DFT results

Calculations on conduction electrons in V4Bi6SrO20 (space group P-1, no. 2) with r2SCAN + spin-orbit coupling (remark: The electrons are so heavy that they may hop rather than move in bands, which the calculation assumes) yield a S at carrier concentration 1e+18 cm⁻³ and T = 300 K of -695 uV/K, a S at carrier concentration 1e+19 cm⁻³ and T = 300 K of -496 uV/K, a S at carrier concentration 1e+20 cm⁻³ and T = 300 K of -297 uV/K and a S at carrier concentration 1e+21 cm⁻³ and T = 300 K of -90 uV/K. With HSE06 + spin-orbit coupling, we obtain for holes in wurtzite-stannite Cu2ZnGeS4 (space group Pmn21) a S at carrier concentration 1e+18 cm⁻³ and T = 300 K of 486 uV/K, a S at carrier concentration 1e+19 cm⁻³ and T = 300 K of 291 uV/K, a S at carrier concentration 1e+20 cm⁻³ and T = 300 K of 124 uV/K and a S at carrier concentration 1e+21 cm⁻³ and T = 300 K of 57 uV/K. Calculations on mobile holes (h⁺) in alpha-AlAsO4 with HSE06 + spin-orbit coupling (remark: The holes are so heavy that they may hop rather than move in bands, which the calculation assumes) yield a S at carrier concentration 1e+18 cm⁻³ and T = 300 K of 786 uV/K, a S at carrier concentration 1e+19 cm⁻³ and T = 300 K of 588 uV/K, a S at carrier concentration 1e+20 cm⁻³ and T = 300 K of 390 uV/K and a S at carrier concentration 1e+21 cm⁻³ and T = 300 K of 193 uV/K. With r2SCAN + spin-orbit coupling, we obtain for conduction electrons in NbZrO4F (space group P222_1, no. 17) a S at carrier concentration 1e+18 cm⁻³ and T = 300 K of -657 uV/K, a S at carrier concentration 1e+19 cm⁻³ and T = 300 K of -459 uV/K, a S at carrier concentration 1e+20 cm⁻³ and T = 300 K of -262 uV/K and a S at carrier concentration 1e+21 cm⁻³ and T = 300 K of -85 uV/K. With HSE06 + spin-orbit coupling, we obtain for mobile holes (h⁺) in Li4CaB2O6 (space group Pnnm, no. 58) (remark: The holes are so heavy that they may hop rather than move in bands, which the calculation assumes) a S at carrier concentration 1e+18 cm⁻³ and T = 300 K of 845 uV/K, a S at carrier concentration 1e+19 cm⁻³ and T = 300 K of 646 uV/K, a S at carrier concentration 1e+20 cm⁻³ and T = 300 K of 448 uV/K and a S at carrier concentration 1e+21 cm⁻³ and T = 300 K of 250 uV/K. With HSE06 + spin-orbit coupling, we obtain for electrons in Ba3AlP3 (space group Cmce) a S at carrier concentration 1e+18 cm⁻³ and T = 300 K of -457 uV/K, a S at carrier concentration 1e+19 cm⁻³ and T = 300 K of -263 uV/K, a S at carrier concentration 1e+20 cm⁻³ and T = 300 K of -100 uV/K and a S at carrier concentration 1e+21 cm⁻³ and T = 300 K of -30 uV/K. With r2SCAN + spin-orbit coupling, we obtain for mobile holes (h⁺) in Ga3ScN4 (space group Cm, no. 8) a S at carrier concentration 1e+18 cm⁻³ and T = 300 K of 662 uV/K, a S at carrier concentration 1e+19 cm⁻³ and T = 300 K of 465 uV/K, a S at carrier concentration 1e+20 cm⁻³ and T = 300 K of 272 uV/K and a S at carrier concentration 1e+21 cm⁻³ and T = 300 K of 114 uV/K. With r2SCAN + spin-orbit coupling, we obtain for mobile holes (h⁺) in AlInZn3Se6 (space group R3, no. 146) a S at carrier concentration 1e+18 cm⁻³ and T = 300 K of 491 uV/K, a S at carrier concentration 1e+19 cm⁻³ and T = 300 K of 297 uV/K, a S at carrier concentration 1e+20 cm⁻³ and T = 300 K of 130 uV/K and a S at carrier concentration 1e+21 cm⁻³ and T = 300 K of 45 uV/K. With r2SCAN + spin-orbit coupling, we obtain for holes in Cu3PO4 (space group P-3m1) (remark: The undoped crystal's own electrons and holes change the coefficient by 10 μV/K or more up to 10¹⁹ per cm³ at 600 K and up to 10²⁰ at 900 K, and the second set's often at heavier doping and lower temperature too. Those values, of which some even have their sign reversed, hang on the gap, and on giving electrons and holes the same relaxation time. r2SCAN usually makes a gap too narrow. HSE06 gives these bands a gap of 1.96 eV) a S at carrier concentration 1e+18 cm⁻³ and T = 300 K of 789 uV/K, a S at carrier concentration 1e+19 cm⁻³ and T = 300 K of 591 uV/K, a S at carrier concentration 1e+20 cm⁻³ and T = 300 K of 393 uV/K and a S at carrier concentration 1e+21 cm⁻³ and T = 300 K of 201 uV/K. With HSE06 + spin-orbit coupling, we obtain for conduction electrons in MgBiO3 (space group R3, no. 146) a S at carrier concentration 1e+18 cm⁻³ and T = 300 K of -506 uV/K, a S at carrier concentration 1e+19 cm⁻³ and T = 300 K of -310 uV/K, a S at carrier concentration 1e+20 cm⁻³ and T = 300 K of -134 uV/K and a S at carrier concentration 1e+21 cm⁻³ and T = 300 K of -37 uV/K. With HSE06 + spin-orbit coupling, we obtain for holes in UH12C8O6 (space group P-1) a S at carrier concentration 1e+18 cm⁻³ and T = 300 K of 684 uV/K, a S at carrier concentration 1e+19 cm⁻³ and T = 300 K of 486 uV/K, a S at carrier concentration 1e+20 cm⁻³ and T = 300 K of 289 uV/K and a S at carrier concentration 1e+21 cm⁻³ and T = 300 K of 109 uV/K. With r2SCAN + spin-orbit coupling, we obtain for electrons in MgGa4O7 (space group C2/c) a S at carrier concentration 1e+18 cm⁻³ and T = 300 K of -351 uV/K, a S at carrier concentration 1e+19 cm⁻³ and T = 300 K of -166 uV/K and a S at carrier concentration 1e+20 cm⁻³ and T = 300 K of -47 uV/K. With r2SCAN + spin-orbit coupling, we obtain for mobile holes (h⁺) in BiCoTi (space group F-43m, no. 216) (remark: The undoped crystal's own electrons and holes change the coefficient by 10 μV/K or more up to 10¹⁹ per cm³ at 900 K, and the second set's often at heavier doping and lower temperature too. Those values hang on the gap, and on giving electrons and holes the same relaxation time. HSE06 gives these bands a gap of 1.10 eV) a S at carrier concentration 1e+18 cm⁻³ and T = 300 K of 620 uV/K, a S at carrier concentration 1e+19 cm⁻³ and T = 300 K of 423 uV/K, a S at carrier concentration 1e+20 cm⁻³ and T = 300 K of 237 uV/K and a S at carrier concentration 1e+21 cm⁻³ and T = 300 K of 118 uV/K. Calculations on electrons in Mg2TaN3 (space group C2/c) with HSE06 + spin-orbit coupling yield a S at carrier concentration 1e+18 cm⁻³ and T = 300 K of -501 uV/K, a S at carrier concentration 1e+19 cm⁻³ and T = 300 K of -305 uV/K, a S at carrier concentration 1e+20 cm⁻³ and T = 300 K of -129 uV/K and a S at carrier concentration 1e+21 cm⁻³ and T = 300 K of -35 uV/K. Calculations on conduction electrons in SnSrSe2 (space group Cm, no. 8) with HSE06 + spin-orbit coupling yield a S at carrier concentration 1e+18 cm⁻³ and T = 300 K of -356 uV/K, a S at carrier concentration 1e+19 cm⁻³ and T = 300 K of -172 uV/K and a S at carrier concentration 1e+20 cm⁻³ and T = 300 K of -56 uV/K. With r2SCAN + spin-orbit coupling, we obtain for electrons in Ca4YO(BO3)3 (space group Cm) a S at carrier concentration 1e+18 cm⁻³ and T = 300 K of -449 uV/K, a S at carrier concentration 1e+19 cm⁻³ and T = 300 K of -256 uV/K, a S at carrier concentration 1e+20 cm⁻³ and T = 300 K of -100 uV/K and a S at carrier concentration 1e+21 cm⁻³ and T = 300 K of -33 uV/K. Calculations on mobile holes (h⁺) in GeSi2O6 (space group C2/c, no. 15) with r2SCAN + spin-orbit coupling yield a S at carrier concentration 1e+18 cm⁻³ and T = 300 K of 641 uV/K, a S at carrier concentration 1e+19 cm⁻³ and T = 300 K of 443 uV/K, a S at carrier concentration 1e+20 cm⁻³ and T = 300 K of 252 uV/K and a S at carrier concentration 1e+21 cm⁻³ and T = 300 K of 104 uV/K. With r2SCAN + spin-orbit coupling, we obtain for holes in beta-PbO (space group Pbcm) a S at carrier concentration 1e+18 cm⁻³ and T = 300 K of 753 uV/K, a S at carrier concentration 1e+19 cm⁻³ and T = 300 K of 555 uV/K, a S at carrier concentration 1e+20 cm⁻³ and T = 300 K of 357 uV/K and a S at carrier concentration 1e+21 cm⁻³ and T = 300 K of 164 uV/K. With HSE06 + spin-orbit coupling, we obtain for electrons in 2H-PbI2 (space group P-3m1) a S at carrier concentration 1e+18 cm⁻³ and T = 300 K of -400 uV/K, a S at carrier concentration 1e+19 cm⁻³ and T = 300 K of -212 uV/K, a S at carrier concentration 1e+20 cm⁻³ and T = 300 K of -80 uV/K and a S at carrier concentration 1e+21 cm⁻³ and T = 300 K of -19 uV/K. With HSE06 + spin-orbit coupling, we obtain for electrons in BaLaAlO4 (space group P212121) a S at carrier concentration 1e+18 cm⁻³ and T = 300 K of -620 uV/K, a S at carrier concentration 1e+19 cm⁻³ and T = 300 K of -423 uV/K, a S at carrier concentration 1e+20 cm⁻³ and T = 300 K of -229 uV/K and a S at carrier concentration 1e+21 cm⁻³ and T = 300 K of -76 uV/K. Calculations on electrons in Mg2GeS4 (space group Pnma) with r2SCAN + spin-orbit coupling yield a S at carrier concentration 1e+18 cm⁻³ and T = 300 K of -493 uV/K, a S at carrier concentration 1e+19 cm⁻³ and T = 300 K of -299 uV/K, a S at carrier concentration 1e+20 cm⁻³ and T = 300 K of -131 uV/K and a S at carrier concentration 1e+21 cm⁻³ and T = 300 K of -33 uV/K. With HSE06 + spin-orbit coupling, we obtain for conduction electrons in Ti3TeO8 (space group P1, no. 1) a S at carrier concentration 1e+18 cm⁻³ and T = 300 K of -723 uV/K, a S at carrier concentration 1e+19 cm⁻³ and T = 300 K of -525 uV/K, a S at carrier concentration 1e+20 cm⁻³ and T = 300 K of -328 uV/K and a S at carrier concentration 1e+21 cm⁻³ and T = 300 K of -139 uV/K. With r2SCAN + spin-orbit coupling, we obtain for conduction electrons in In2ZnCu2S5 (space group Cm, no. 8) (remark: The undoped crystal's own electrons and holes change the coefficient by 10 μV/K or more up to 10¹⁸ per cm³ at 600 K and up to 10¹⁹ at 900 K, and the second set's often at heavier doping and lower temperature too. Those values hang on the gap, and on giving electrons and holes the same relaxation time. r2SCAN usually makes a gap too narrow. HSE06 gives these bands a gap of 1.17 eV) a S at carrier concentration 1e+18 cm⁻³ and T = 300 K of -223 uV/K, a S at carrier concentration 1e+19 cm⁻³ and T = 300 K of -81 uV/K and a S at carrier concentration 1e+20 cm⁻³ and T = 300 K of -26 uV/K. With HSE06 + spin-orbit coupling, we obtain for conduction electrons in α-MoSi2 a S at carrier concentration 1e+18 cm⁻³ and T = 300 K of 2 uV/K, a S at carrier concentration 1e+19 cm⁻³ and T = 300 K of 2 uV/K, a S at carrier concentration 1e+20 cm⁻³ and T = 300 K of 2 uV/K and a S at carrier concentration 1e+21 cm⁻³ and T = 300 K of 0 uV/K.